Task: estimate the DFT-r2SCAN result for Ba3Mn2Ni4As6 (#69).
Answer: volume 21.0 Å³ per atom